Relaxed structures from a DFT study of interstitial O at the perfect basal screw dislocation in AlN (P63mc)

They can include metastable forms and reference structures, such as a clean host or a free molecule. Learned potentials proposed many of the starting structures, and made any amorphous part.

The defect in the dipole's cell (Al288N288O), relaxed in r2SCAN:
577
Lattice="16.2484 -14.9327 1.5532 16.1962 14.9327 -1.5536 0 0 12.4276" pbc="T T T"
N 22.731 7.169 -0.673
Al 10.138 7.753 -0.577
Al 20.937 7.768 -0.494
N 20.94 9.666 -0.461
N 20.942 4.695 -0.408
Al 11.945 5.279 -0.386
N 11.934 7.173 -0.427
N 17.328 7.18 -0.376
Al 15.533 7.767 -0.358
Al 11.942 10.234 -0.416
Al 20.93 2.798 -0.29
N 15.539 4.689 -0.292
Al 17.33 5.285 -0.314
N 15.536 9.662 -0.344
Al 17.329 10.255 -0.349
N 17.327 12.151 -0.27
N 11.927 2.191 -0.175
N 17.321 2.198 -0.164
Al 15.53 2.791 -0.157
Al 15.535 12.74 -0.228
Al 17.348 0.3 0.041
N 15.562 -0.295 0.088
N 20.956 -0.308 0.105
Al 11.957 0.289 0.144
Al 15.558 -2.194 0.241
N 3.779 2.203 0.192
Al 29.074 2.796 0.227
N 11.96 -2.8 0.345
Al 20.96 -2.211 0.346
N 10.2 -0.308 0.343
Al 22.694 0.337 0.283
N 25.44 2.175 0.384
Al 10.176 -2.194 0.495
Al 7.442 2.791 0.521
N 10.161 -5.273 0.619
Al 22.75 -4.709 0.636
N 22.731 -2.824 0.612
N 7.439 4.688 0.584
Al 25.455 5.269 0.611
Al 6.537 -4.672 0.924
N 23.664 4.677 0.935
Al 23.645 7.764 0.858
N 26.396 -5.288 0.977
N 6.523 -2.773 0.959
Al 23.684 2.787 0.978
Al 9.227 5.269 0.959
N 9.217 7.166 0.957
Al 20.025 5.288 1.145
N 20.025 7.182 1.073
Al 12.839 7.762 1.136
N 12.843 9.653 1.143
Al 20.028 10.254 1.112
Al 4.733 -2.198 1.177
Al 26.419 -2.212 1.158
N 9.179 2.188 1.23
N 12.847 4.686 1.193
N 18.232 4.695 1.244
Al 14.638 5.28 1.248
N 14.634 7.175 1.196
Al 18.23 7.77 1.169
N 18.233 9.665 1.193
Al 14.634 10.25 1.214
N 28.2 -2.808 1.257
Al 6.482 0.326 1.31
N 20.001 2.196 1.299
N 14.636 12.145 1.31
Al 18.229 12.74 1.291
N 4.723 -0.301 1.385
N 26.468 -0.333 1.449
N 14.625 2.195 1.413
Al 12.837 2.792 1.364
Al 18.217 2.797 1.365
N 31.79 -0.295 1.491
Al 1.128 0.303 1.49
Al 28.215 0.292 1.517
N 18.237 -0.297 1.622
Al 14.649 0.294 1.624
Al 20.012 0.303 1.604
N 14.667 -12.732 1.703
Al 18.246 -12.134 1.714
N 12.872 -0.303 1.711
N 18.257 -10.236 1.848
N 14.657 -2.789 1.812
Al 18.245 -2.197 1.8
N 28.168 2.194 1.77
Al 4.685 2.808 1.788
N 12.875 -10.242 1.935
Al 14.666 -9.651 1.865
Al 20.048 -9.643 1.932
N 14.658 -7.755 1.916
Al 18.251 -7.165 1.927
N 18.251 -5.27 1.905
Al 14.656 -4.685 1.904
N 20.032 -2.791 1.893
Al 12.865 -2.199 1.868
N 23.724 -0.32 1.882
Al 9.222 0.273 1.889
N 6.44 2.179 1.944
Al 26.381 2.776 1.946
N 20.046 -7.752 2.012
Al 12.861 -7.171 1.989
N 12.864 -5.277 1.993
Al 20.045 -4.687 1.975
N 9.237 -2.778 2.094
N 26.376 4.673 2.124
Al 6.505 5.27 2.129
N 9.242 -7.763 2.171
Al 23.673 -7.18 2.241
N 23.681 -5.283 2.208
Al 9.248 -4.679 2.187
Al 23.672 -2.208 2.163
N 22.728 7.171 2.432
N 7.455 -5.266 2.451
Al 25.47 -4.689 2.51
Al 7.456 -2.188 2.5
Al 22.73 5.272 2.499
Al 10.133 7.764 2.528
N 25.449 -2.787 2.644
N 22.66 2.172 2.627
N 10.156 4.682 2.558
Al 20.934 7.768 2.61
N 20.939 9.665 2.645
N 3.823 -2.783 2.731
N 7.505 -0.294 2.713
N 20.93 4.703 2.697
Al 11.942 5.281 2.721
N 11.93 7.177 2.68
N 17.327 7.181 2.73
Al 15.533 7.768 2.749
Al 11.932 10.243 2.69
Al 29.092 -2.197 2.844
Al 10.152 2.796 2.773
Al 20.902 2.807 2.814
N 15.536 4.69 2.814
Al 17.327 5.286 2.791
N 15.536 9.662 2.764
Al 17.329 10.255 2.758
N 17.326 12.151 2.836
N 11.928 2.19 2.932
N 17.311 2.199 2.941
Al 15.523 2.793 2.949
Al 15.534 12.741 2.878
N 2.031 -0.294 3.015
N 29.107 -0.303 3.048
Al 25.399 0.244 3.006
Al 3.811 0.311 2.989
Al 17.325 0.301 3.148
Al 30.882 0.299 3.067
N 17.351 -12.732 3.247
N 15.546 -0.297 3.196
N 20.909 -0.307 3.2
Al 22.671 0.313 3.24
Al 15.562 -12.139 3.271
Al 15.551 -2.196 3.349
Al 11.957 0.288 3.25
N 3.779 2.202 3.301
Al 29.068 2.792 3.334
N 15.565 -10.242 3.405
Al 17.356 -9.647 3.409
Al 17.348 -4.682 3.448
N 17.341 -2.786 3.362
Al 20.936 -2.209 3.447
N 10.2 -0.308 3.449
N 20.957 -10.228 3.486
Al 11.967 -9.656 3.513
N 17.351 -7.753 3.473
Al 15.556 -7.167 3.469
N 15.556 -5.272 3.46
N 20.954 -5.278 3.548
N 11.961 -2.799 3.452
N 25.396 2.174 3.472
N 11.953 -7.758 3.551
Al 20.955 -7.173 3.583
Al 11.959 -4.692 3.554
Al 10.176 -2.194 3.601
Al 7.444 2.791 3.63
Al 10.157 -7.171 3.708
N 10.162 -5.272 3.726
Al 22.747 -4.688 3.725
N 22.715 -2.799 3.679
N 7.441 4.687 3.693
Al 25.448 5.266 3.715
N 22.75 -7.765 3.767
Al 6.536 -4.672 4.031
N 23.655 4.684 4.037
Al 23.644 7.765 3.963
N 26.385 -5.271 4.078
N 6.523 -2.773 4.065
Al 23.651 2.788 4.069
Al 9.226 5.273 4.065
N 9.215 7.173 4.062
N 20.022 7.187 4.179
Al 12.837 7.767 4.242
N 12.84 9.659 4.246
Al 20.027 10.254 4.218
Al 4.734 -2.198 4.284
Al 26.398 -2.175 4.262
N 9.18 2.186 4.338
N 12.845 4.688 4.3
Al 20.018 5.295 4.251
N 14.632 7.178 4.302
Al 18.227 7.772 4.275
N 18.232 9.667 4.3
Al 14.632 10.252 4.319
N 28.18 -2.798 4.364
Al 6.483 0.326 4.417
N 19.982 2.205 4.405
N 18.225 4.7 4.35
Al 14.636 5.282 4.355
N 14.632 12.148 4.414
Al 18.23 12.741 4.396
N 4.724 -0.301 4.492
N 26.405 -0.304 4.541
N 14.623 2.196 4.522
Al 12.835 2.793 4.472
Al 18.203 2.803 4.471
N 31.787 -0.295 4.596
Al 1.125 0.303 4.596
Al 28.166 0.294 4.615
N 18.215 -0.296 4.725
Al 14.644 0.295 4.734
Al 19.983 0.313 4.692
N 14.662 -12.733 4.81
Al 18.246 -12.133 4.822
N 12.868 -0.303 4.82
N 23.694 -0.296 4.816
N 14.655 -2.79 4.922
Al 18.236 -2.196 4.906
N 28.15 2.198 4.872
Al 4.686 2.809 4.895
N 12.874 -10.245 5.042
N 18.257 -10.236 4.956
Al 14.664 -9.652 4.973
Al 20.048 -9.641 5.039
N 14.656 -7.756 5.024
Al 18.25 -7.165 5.034
N 18.248 -5.271 5.012
Al 14.655 -4.686 5.013
N 20.022 -2.792 4.999
Al 12.863 -2.199 4.977
Al 9.223 0.272 4.997
Al 26.356 2.761 5.038
N 20.045 -7.75 5.121
Al 12.86 -7.172 5.097
N 12.863 -5.278 5.101
Al 20.042 -4.687 5.081
N 6.44 2.179 5.052
N 9.238 -2.777 5.201
Al 23.653 -2.186 5.225
N 26.369 4.668 5.225
Al 6.506 5.275 5.235
N 9.24 -7.763 5.276
Al 23.67 -7.17 5.345
N 23.676 -5.269 5.306
Al 9.248 -4.678 5.294
N 22.725 7.177 5.538
N 7.455 -5.265 5.558
Al 25.462 -4.667 5.613
Al 7.456 -2.188 5.607
Al 22.726 5.279 5.602
Al 10.132 7.772 5.631
N 22.649 2.204 5.707
N 10.156 4.683 5.663
Al 20.933 7.771 5.717
N 3.823 -2.783 5.837
N 25.433 -2.76 5.751
N 7.505 -0.294 5.821
N 20.923 4.714 5.803
Al 11.942 5.284 5.828
N 11.928 7.18 5.786
N 17.327 7.184 5.837
N 20.938 9.668 5.752
Al 11.933 10.248 5.794
Al 29.089 -2.19 5.944
Al 10.152 2.797 5.881
Al 20.89 2.822 5.912
N 15.534 4.691 5.921
Al 17.325 5.29 5.899
Al 15.532 7.77 5.855
N 15.536 9.664 5.868
Al 17.329 10.257 5.864
N 17.327 12.152 5.941
N 11.928 2.191 6.041
Al 15.536 12.743 5.981
N 2.032 -0.294 6.119
N 29.094 -0.296 6.139
Al 3.812 0.312 6.095
N 17.309 2.201 6.052
Al 15.521 2.794 6.058
Al 25.333 0.248 6.173
Al 22.634 0.336 6.168
Al 30.875 0.301 6.166
N 15.543 -0.297 6.305
N 20.884 -0.295 6.271
Al 17.32 0.303 6.258
N 17.349 -12.731 6.354
Al 15.56 -12.138 6.377
Al 11.958 0.289 6.36
N 3.779 2.203 6.407
Al 29.061 2.797 6.432
N 15.566 -10.241 6.512
Al 17.356 -9.646 6.517
N 17.343 -2.784 6.474
Al 15.551 -2.195 6.458
Al 20.934 -2.199 6.543
N 20.958 -10.225 6.593
Al 11.96 -9.659 6.617
N 17.352 -7.751 6.582
Al 15.556 -7.166 6.576
N 15.557 -5.271 6.568
Al 17.349 -4.68 6.556
N 11.961 -2.799 6.56
N 10.201 -0.308 6.558
N 25.391 2.187 6.585
N 11.95 -7.759 6.658
Al 20.955 -7.166 6.689
N 20.953 -5.272 6.655
Al 11.958 -4.691 6.661
Al 10.176 -2.194 6.709
Al 7.443 2.792 6.736
Al 10.156 -7.168 6.812
N 10.162 -5.27 6.832
Al 22.745 -4.675 6.823
N 22.711 -2.789 6.766
N 7.44 4.688 6.799
Al 25.446 5.275 6.814
N 22.751 -7.757 6.873
Al 6.536 -4.673 7.138
Al 23.649 2.803 7.15
N 23.656 4.697 7.136
Al 23.642 7.763 7.072
N 26.384 -5.26 7.177
N 6.523 -2.773 7.172
Al 9.225 5.275 7.169
N 9.213 7.175 7.164
N 20.022 7.193 7.287
Al 12.839 7.767 7.347
N 12.845 9.659 7.348
Al 20.027 10.253 7.326
Al 4.734 -2.199 7.391
Al 26.408 -2.167 7.364
N 9.179 2.188 7.446
N 12.847 4.688 7.406
Al 20.017 5.303 7.358
N 14.634 7.178 7.409
Al 18.227 7.775 7.383
N 18.231 9.669 7.407
Al 14.636 10.253 7.425
N 28.186 -2.792 7.467
Al 6.483 0.326 7.523
N 19.987 2.211 7.511
N 18.226 4.702 7.457
Al 14.638 5.282 7.463
N 14.639 12.148 7.519
Al 18.229 12.741 7.503
N 4.724 -0.301 7.598
N 14.626 2.197 7.632
Al 12.837 2.793 7.58
Al 18.204 2.806 7.578
N 23.675 -0.256 7.669
N 26.428 -0.291 7.662
N 31.788 -0.292 7.694
Al 1.126 0.304 7.699
Al 28.191 0.305 7.716
N 18.223 -0.295 7.833
Al 14.649 0.296 7.846
Al 19.983 0.319 7.784
N 14.656 -12.732 7.914
Al 18.247 -12.132 7.928
N 12.872 -0.302 7.929
N 14.657 -2.788 8.032
Al 18.246 -2.195 8.016
N 28.155 2.206 7.977
Al 4.686 2.81 8.001
N 12.872 -10.241 8.146
N 18.259 -10.234 8.063
Al 14.663 -9.65 8.078
Al 20.049 -9.637 8.146
N 14.656 -7.754 8.13
Al 18.253 -7.16 8.141
N 18.254 -5.264 8.121
Al 14.656 -4.684 8.12
N 20.04 -2.776 8.114
Al 12.864 -2.199 8.085
Al 9.223 0.273 8.104
Al 26.368 2.799 8.131
N 20.048 -7.744 8.229
Al 12.859 -7.171 8.202
N 12.864 -5.277 8.207
Al 20.049 -4.674 8.188
N 6.44 2.179 8.158
N 9.237 -2.778 8.308
Al 23.674 -2.138 8.296
N 26.371 4.69 8.326
Al 6.507 5.277 8.34
N 9.24 -7.757 8.38
Al 23.67 -7.159 8.45
N 23.676 -5.253 8.409
Al 9.247 -4.68 8.402
N 22.729 7.169 8.649
N 7.453 -5.266 8.666
Al 25.465 -4.657 8.714
Al 7.456 -2.189 8.714
Al 22.732 5.265 8.714
Al 10.136 7.763 8.73
N 25.441 -2.746 8.847
N 22.663 2.267 8.786
N 10.156 4.686 8.769
Al 20.936 7.767 8.827
N 3.823 -2.783 8.944
N 7.505 -0.293 8.928
N 20.922 4.724 8.91
Al 11.944 5.282 8.934
N 11.932 7.177 8.892
N 17.329 7.182 8.946
N 20.939 9.665 8.86
Al 11.942 10.244 8.897
Al 29.099 -2.188 9.048
Al 22.627 0.424 9.018
Al 10.152 2.799 8.987
Al 20.89 2.84 9.016
N 15.539 4.69 9.029
Al 17.33 5.288 9.009
Al 15.534 7.769 8.963
N 15.536 9.663 8.976
Al 17.33 10.256 8.972
N 17.328 12.152 9.049
N 11.927 2.191 9.147
Al 15.536 12.742 9.09
N 2.031 -0.293 9.225
N 29.117 -0.293 9.239
Al 3.811 0.312 9.201
N 17.321 2.202 9.163
Al 15.529 2.793 9.167
Al 25.519 0.321 9.28
Al 30.891 0.304 9.27
N 15.559 -0.294 9.416
N 20.949 -0.277 9.36
Al 17.343 0.304 9.374
N 17.348 -12.73 9.458
Al 15.559 -12.136 9.48
Al 11.957 0.289 9.467
N 3.779 2.203 9.513
Al 29.068 2.801 9.539
N 15.565 -10.239 9.616
Al 17.356 -9.644 9.622
N 17.35 -2.779 9.583
Al 15.557 -2.193 9.566
N 20.959 -10.225 9.699
Al 11.964 -9.651 9.723
N 17.353 -7.749 9.687
Al 15.557 -7.164 9.682
N 15.56 -5.269 9.675
Al 17.353 -4.676 9.664
N 11.961 -2.799 9.667
Al 20.973 -2.182 9.655
N 10.201 -0.308 9.665
N 25.444 2.219 9.695
N 11.952 -7.754 9.765
Al 20.961 -7.158 9.795
N 20.97 -5.256 9.761
Al 11.958 -4.692 9.768
Al 10.176 -2.194 9.816
Al 7.443 2.793 9.842
Al 10.155 -7.172 9.921
N 10.161 -5.272 9.941
Al 22.759 -4.649 9.928
N 22.77 -2.727 9.902
N 7.441 4.69 9.905
Al 25.446 5.261 9.928
N 22.754 -7.755 9.977
Al 6.535 -4.673 10.245
O 23.91 -0.062 10.186
Al 23.645 7.763 10.178
N 26.394 -5.273 10.27
N 6.523 -2.773 10.279
Al 23.665 2.752 10.286
N 23.656 4.663 10.257
Al 9.226 5.277 10.276
N 9.216 7.18 10.271
N 20.025 7.188 10.399
Al 20.028 10.253 10.433
Al 4.733 -2.198 10.498
Al 26.423 -2.185 10.473
N 12.848 4.687 10.512
Al 20.025 5.296 10.474
N 14.634 7.176 10.516
Al 12.839 7.763 10.454
Al 18.23 7.772 10.492
N 12.843 9.655 10.458
N 18.232 9.667 10.514
Al 14.636 10.25 10.533
N 28.202 -2.798 10.57
Al 6.482 0.327 10.63
N 9.179 2.188 10.551
N 20.018 2.208 10.621
N 18.235 4.697 10.567
Al 14.639 5.281 10.569
N 14.64 12.145 10.628
Al 18.229 12.74 10.611
N 4.723 -0.3 10.705
N 14.627 2.196 10.737
Al 12.838 2.792 10.685
Al 18.226 2.798 10.69
N 26.499 -0.302 10.761
N 31.789 -0.292 10.805
Al 1.128 0.304 10.807
Al 28.238 0.303 10.827
N 18.275 -0.287 10.941
Al 20.069 0.318 10.912
N 14.662 -12.729 11.02
Al 18.246 -12.132 11.034
N 12.873 -0.302 11.034
Al 14.651 0.296 10.95
N 14.657 -2.788 11.136
Al 18.262 -2.189 11.12
N 28.174 2.203 11.09
Al 4.685 2.81 11.107
N 18.258 -10.234 11.168
Al 14.664 -9.649 11.184
Al 20.049 -9.638 11.25
N 14.657 -7.754 11.237
Al 18.254 -7.16 11.246
N 18.259 -5.264 11.225
Al 14.657 -4.684 11.226
N 20.055 -2.775 11.211
Al 12.865 -2.199 11.191
Al 9.222 0.273 11.21
N 12.872 -10.238 11.252
N 20.049 -7.746 11.329
Al 12.861 -7.17 11.309
N 12.865 -5.276 11.314
Al 20.054 -4.676 11.294
N 6.439 2.18 11.264
Al 26.388 2.794 11.256
N 9.236 -2.778 11.415
N 26.376 4.684 11.444
Al 6.506 5.274 11.447
N 9.239 -7.767 11.49
N 23.682 -5.251 11.518
Al 9.248 -4.679 11.509
Al 23.723 -2.331 11.543
Al 23.67 -7.163 11.553
N 23.935 -0.446 11.611
N 7.454 -5.266 11.773
Al 25.498 -4.715 11.828
Al 7.455 -2.188 11.821
Al 22.738 5.268 11.819
N 10.156 4.685 11.876
N 25.506 -2.837 11.964
N 7.504 -0.293 12.034
N 22.698 2.137 11.965
N 3.823 -2.783 12.052
Al 10.151 2.797 12.092
Al 29.098 -2.197 12.161
N 2.031 -0.294 12.334
Al 3.811 0.312 12.309
N 29.122 -0.301 12.363
Al 25.566 0.272 12.371
Al 30.895 0.301 12.386
N 17.35 -12.731 12.565
Al 15.561 -12.137 12.588
N 15.565 -10.24 12.724
Al 17.356 -9.646 12.729
N 17.352 -2.782 12.68
N 20.958 -10.225 12.805
Al 11.968 -9.652 12.833
N 17.354 -7.751 12.792
Al 15.558 -7.165 12.789
N 15.56 -5.27 12.78
Al 17.353 -4.679 12.768
N 11.953 -7.756 12.872
Al 20.954 -7.172 12.902
N 20.956 -5.278 12.869
Al 11.958 -4.693 12.874
Al 10.156 -7.173 13.027
N 22.754 -7.757 13.083
